Calculated properties

K5CoSeO2 in P4/mmm, No. 123, As_Se, 1/4 substitution
functional: r2SCAN+rVV10
net spin moment of the cell: 9 μB
largest spin moment on one atom: 1.909 μB

RhCo2Ni2Al5 in P4/mmm, (110) surface, 6.1 Å film
functional: r²SCAN
remark: doubtful
spin polarisation near the Fermi level: 11.34 %

Ba2UZnO6 in Fm-3m, V substituting for U, 1 in 4
functional: r²SCAN
largest spin moment on one atom: 0.042 μB

IrPd3 in I4/mmm, No. 139
functional: r2SCAN+SOC
density of states within about 0.2 eV of the Fermi level: 1.327 states/eV per atom
mean Fermi velocity: 2.450 10⁵ m/s

W6SeS3 in Amm2, No. 38
functional: OFR2
density of states within about 0.4 eV of the Fermi level: 0.732 states/eV per atom

(1 1 1) L12 VPd3 surface, slab thickness = 6.6 Å
functional: GGA-PBEsol
remark: doubtful: the cells may be in different spin or electronic states, so their differences needn't come from the stated change
density of states within about 0.2 eV of the Fermi level: 1.141 states/eV per atom
spin polarisation near the Fermi level: 25.18 %
largest spin moment on one atom: 1.600 μB

(1 0 1) Ca5Ag4Zn surface in P4/mmm, No. 123, slab thickness = 7.2 Å
functional: HSEsol
computed band gap: 0.00 eV

ScV4Ru5 in P4/mmm, (101) surface, 11.8 Å film
functional: GGA-PBEsol
density of states within about 0.2 eV of the Fermi level: 0.943 states/eV per atom

(0 0 1) FeRhS4 surface in P21/c, No. 14, slab thickness = 11.0 Å
functional: GGA-PBEsol
density of states within about 0.2 eV of the Fermi level: 0.410 states/eV per atom
spin polarisation near the Fermi level: 0.65 %
largest spin moment on one atom: 0.503 μB

Zr4RuRh in P4/mmm, (110) surface, 4.6 Å film
functional: r²SCAN
density of states within about 0.2 eV of the Fermi level: 1.185 states/eV per atom

(1 0 0) SrCa5Zn6 surface in Cmmm, No. 65, slab thickness = 7.8 Å
functional: GGA-PBEsol
density of states within about 0.2 eV of the Fermi level: 0.910 states/eV per atom

AlB2P2As in C2, No. 5
functional: HSE
computed smallest direct gap: 1.333 eV
hole mass (harmonic mean over directions): 0.275 m_e